We ran r²SCAN on HSE06 geometries on a Fe-on-Si substitution (Fe_Si) in alpha-quartz SiO₂ (space group No. 154) (spin-2 center in the -2 charge state, symmetry close to C2) and found that its combined contribution of all iron atoms to the net spin magnetisation is 3.65 electrons, its combined contribution of all oxygen atoms to the net spin magnetisation is 0.32 electrons and its combined contribution of all silicon atoms to the net spin magnetisation is 0.04 electrons.
We ran DFT (LDA) on antipolar orthorhombic (Pbca) Hf₀.₅Zr₀.₅O₂ doped with 6.25 cat.% Sc, charge-compensated by oxygen vacancies on 1.56% of the O sites (epitaxially strained to the (111) plane of the polar phase at -2% biaxial strain, in its own lowest-energy orientation, single Hf₁₅Zr₁₅Sc₂O₆₃ SQS) (remark: not checked against measurements) and found that its shortest lattice parameter of the pseudocubic cell is 4.942 angstrom, its intermediate pseudocubic lattice parameter is 4.992 angstrom and its largest pseudocubic lattice parameter is 5.143 angstrom.
When an isolated pair of neutral Mn and Bi atoms (lowest electronic state found, relative to the separate atoms) is calculated with scalar-relativistic Hartree-Fock (remark: not checked against measurements), the E_int at R = 0.8 Å is 494.3 eV and the E_int at R = 0.9 Å is 314.9 eV.
We ran HSE06 on r²SCAN geometries on an In atom (neighbours O at 2.11, 2.11, 2.12, 2.14 and 2.15 Å; nearest metal Ga at 3.05 Å; 4.4 Å from the defect) at an O vacancy (charge +1; the missing O was bonded to 3 In and 1 Zn; nearest metals Zn at 1.8 Å, In at 2.1 Å, In at 2.2 Å, In at 2.8 Å and Zn at 3.0 Å) in a-In–Ga–Zn–O with cation ratio In:Ga:Zn = 5:1:3 (remark: not checked against measurements; a learned potential made the glass; it may ionize in a larger cell; this method's Ga and In couplings were 30 to 70% too small in two measured radicals; the isotropic part lacks core polarization; this form is never the stable one in HSE06) and found that its A_iso(¹¹⁵In) is 227 MHz, its principal value of A(¹¹⁵In) with the smallest magnitude is 222 MHz, its principal ¹¹⁵In hyperfine coupling constant of intermediate magnitude is 222 MHz and its ¹¹⁵In HFCC (largest-magnitude principal component) is 236 MHz.
When a surface Ti atom (bonded to 8 Si, and to C of the adsorbate; level with the adsorbate-free surface's top heavy atom) beside reacted octafluorocyclobutane (split into F (on Ti), C4F5 (on Ti) and 2 × F (on Si and Ti)) on clean C54-TiSi₂(001) (surface coverage 0.64 nm⁻²) is calculated with PBEsol ΔSCF on r²SCAN+rVV10 geometries (remark: its lab check passed, but had no case like this; the thin slab distorts; the surface is metastable, as it has a lower form; its calibration, in a metal, may not carry over; other products may be lower), the binding energy of the Ti 2p3/2 photoemission line (zero at the Fermi level, calibrated using one measured line) is 453.86 eV.
When the formation of Al(N(CH₃)₂)(CH₃)Cl and SiH₃CH₃ from Al(CH₃)₂Cl and SiH₃N(CH₃)₂ by gas-phase ligand exchange is calculated with r²SCAN-D4//ωB97X-D3(BJ) (remark: not checked against measurements), the singlet TS enthalpy relative to isolated reactants (T = 298 K) is -3.7 kJ mol⁻¹.
When one impact of a neutral 14.3 eV Xe atom on bare Pt(111) (incident at 45° from the normal, on a line that passes 0.92 Å from Pt at the top and 1.05 Å from Pt at the top, slab at 0 K, at the moment of the greatest force on the projectile) is calculated with DFT (r2SCAN) (remark: not checked against measurements; one trajectory, not a mean), the potential energy U, with U = 0 for the slab at rest and the projectile infinitely far away is 6.79 eV.
We ran RPBE//rev-vdW-DF2 on SiCl₂CH₃* dissociation to SiClCH₃* + Cl* at the (110) surface of molybdenum (remark: further bonds break past the saddle) and found that its Ea from the adsorbed reactant is 0.07 eV.
We ran DFT (r2SCAN) on the C-H pair (C_O–Hᵢ) in ferroelectric orthorhombic HfO₂ (charge -1, at a 4-fold site of O, C1 symmetry, local vibrational mode: the highest of 3, mainly a stretch of C-H) and found that its proportion of the vibrational mode's kinetic energy localised on the hydrogen of the defect is 0.92 and its proportion of the vibrational mode's kinetic energy localised on the carbon of the defect is 0.08.
When a Be-on-Al substitution (Be_Al) in α-Al₂O₃ (lowest-energy configuration for each charge state) is calculated with DD-r²SCAN (remark: not checked against measurements), the min eig(Pij), elastic dipole tensor, q = -1, EF − E_VBM = 0 (positive for expansion) is -2.1 eV, the middle eigenvalue of the elastic dipole tensor, charge state -1, EF at the valence band maximum (positive for lattice expansion) is 0.5 eV and the highest principal component of the elastic dipole tensor, P_max (charge state -1, Fermi level at the valence band maximum, positive for expansion of the host) is 0.5 eV.
We ran ωB97M-V/C-PCM//B3LYP-D4 on the Si–N bond-breaking reaction between HF and SiF₃-N(SiH₃)₂ (silicon nitride in the cluster approximation) under aqueous conditions (plus 3 explicit H2O, etchant conc. 1 M, proceeding associatively) (remark: this method missed its lab check) and found that its free energy of adduct intermediate IM3 with respect to the isolated reactants at 25 °C is -26.7 kJ mol⁻¹, its ΔG‡ of TS4 (Si–N bond scission) measured from the separated reactants at 25 °C is -7.4 kJ mol⁻¹ and its free energy of the product complex with respect to the isolated reactants at 25 °C is -36.0 kJ mol⁻¹.
When the aqueous-phase scission of the Si-O linkage by NH₃ in the Si(CH₃)₃-OSiH₃ cluster representing a low-κ SiCOH dielectric (plus 3 explicit H2O, etchant conc. 1 M, proceeding associatively) is calculated with r²SCAN-D4/SMD//B3LYP-D4 (remark: this method missed its lab check), the ΔG of the reactant complex vs. separated reactants (25 °C) is 31.6 kJ mol⁻¹, the Gibbs energy of the addition intermediate at 25 °C measured from the isolated reactants is 76.8 kJ mol⁻¹, the Gibbs free energy of TS2 (Si–O bond cleavage) relative to the separated reactants at 25 °C is 106.3 kJ mol⁻¹ and the free energy of the product complex with respect to the isolated reactants at 25 °C is 74.9 kJ mol⁻¹.
When interstitial N diffusion in cubic V (space group No. 229) (N in 4-fold V coordination at the rate-determining saddle point for three-dimensional diffusion) is calculated with DFT (r2SCAN) (remark: run without spin, though r2SCAN would give the crystal moments), the Bader charge on N is -1.61 e and the Bader atomic volume of nitrogen is 10.0 Å^3.
When the 24 In atoms in amorphous InGaZnO₄ generated with a cooling rate of 270 K/ps (quenched sample no. 2, free of defects) is calculated with HSE06 on r²SCAN geometries (remark: such values missed their lab check, which had only other elements; a learned potential made the glass), the mean absolute ¹¹⁵In NQCC (C_Q) over all In nuclei is 235 MHz, the mean indium-115 quadrupolar coupling magnitude C_Q for the 11 atoms with 5 oxygen nearest neighbours is 241 MHz and the mean indium-115 quadrupolar coupling magnitude C_Q for the 12 atoms with 6 oxygen nearest neighbours is 225 MHz.
We ran ωB97M-V//ωB97X-D3(BJ) on the gas-phase dissociation VCl2⁺ → VCl + Cl⁺ (remark: not checked against measurements) and found that its dissociation energy D_0 is 8.58 eV.
When the aqueous conversion of [Al(OH)3(H2O)2] (trigonal bipyramidal, singlet) to [Al(OH)3(H2O)] (tetrahedral, singlet) (atom balance closed with H2O(liq)) is calculated with r²SCAN-D4/SMD//B3LYP-D4 with no outer waters (remark: not checked against measurements), the ΔG°(25 °C) is -1.0 kJ mol⁻¹.
We ran ωB97M-V//ωB97X-D3(BJ) on the gas-phase dissociative electron attachment e⁻ + GaCl3(PMe3) → GaCl2(PMe3)⁻ + Cl (remark: not checked against measurements) and found that its 0 K thermochemical threshold energy is 2.23 eV.
When a surface N atom (bonded to 4 Al; 2.5 Å below the surface's top heavy atom; one of 6 alike) of AlN(10-10), with one F on each top Al and one H on each top N is calculated with HSE06 ΔSCF on r²SCAN+rVV10 geometries (remark: its lab check passed, but had no case like this), the N 1s CEBE (vs. vacuum, calibrated to one measured line) is 403.68 eV and the N 1s chemical shift referenced to the substrate's own N 1s line is 0.11 eV.
We ran RPBE//rev-vdW-DF2 on Pd9Si2 (space group Pnma) (remark: not checked against measurements; counts from a falsely ferromagnetic state of an element) and found that its free energy of formation at 200 °C from harmonic phonons is -0.453 eV per atom, its free energy of formation at 300 °C from harmonic phonons is -0.455 eV per atom and its free energy of formation at 400 °C from harmonic phonons is -0.457 eV per atom.
We ran transition-state theory on r²SCAN+rVV10 on the reaction Si-H* + PH2(tBu) → Si-PH(tBu)* + H2 (PH2(tBu) = (tert-butyl)phosphine) on (110)-oriented silicon terminated with one hydrogen per topmost surface atom (surface cell area 1.25 nm², p = 10 Pa) (remark: this method missed its lab check on sticking probabilities; with estimated vibrations) and found that its log₁₀ of the net reaction rate per surface site (s⁻¹) at 150 °C, side reactions ignored is -19.1, its log₁₀ of the net reaction rate per surface site (s⁻¹) at 250 °C, side reactions ignored is -15.4, its log₁₀ of the net reaction rate per surface site (s⁻¹) at 350 °C, side reactions ignored is -12.9 and its log₁₀ of the net reaction rate per surface site (s⁻¹) at 450 °C, side reactions ignored is -11.0.
When the gas-phase dissociative ionization e⁻ + ZnMe(dmae) → ZnMe + dmae⁺ (rearranged) + 2 e⁻ (dmae: 2-dimethylaminoethoxo) is calculated with ωB97M-V//ωB97X-D3(BJ) (remark: not checked against measurements), the 0 K thermochemical threshold energy is 9.04 eV.
When cubic GaAs (space group No. 216) (under (110)[001] shear, all other stress components relaxed) is calculated with DFT (r2SCAN), the strain along the plane normal under 21% shear is 1.2 %, the strain along the plane normal under 24.5% shear is 1.9 %, the strain along the plane normal under 28% shear is 3.1 %, the strain along the plane normal under 31.5% shear is 6.0 %, the strain along the plane normal under 33.2% shear is 8.3 % and the strain along the plane normal under 35% shear is 11.8 %.
When the [Ti(C₅HF₆O₂)(OH)₃(H₂O)] species in an aqueous medium (distorted octahedral, singlet, ligand bound by 2 carbonyl O; ligand, in any protonation state: hexafluoroacetylacetonate) is calculated with B3LYP-D4/C-PCM with no outer waters, the shortest bond length from Ti to the ligand's carbonyl O is 2.098 Å, the longest bond length from Ti to the ligand's carbonyl O is 2.138 Å, the min. bond length (Ti-OH) is 1.827 angstrom, the longest Ti–OH bond length is 1.832 angstrom and the Ti–OH₂ distance is 2.264 angstrom.
When aqueous [Ga(C2O4)(H2O)4]⁺ (octahedral, singlet, ligand bound by 2 carboxyl O; ligand, in any protonation state: oxalate) is calculated with ωB97M-V/SMD//B3LYP-D4 with no outer waters, the partial charge on Ga from IAO population analysis is 1.39 e, the intrinsic atomic orbital charge on the oxalate ligand is -1.36 e, the average intrinsic atomic orbital (IAO) charge per coordinated water molecule is 0.24 e and the IAO charge on the most positive H is 0.457 e.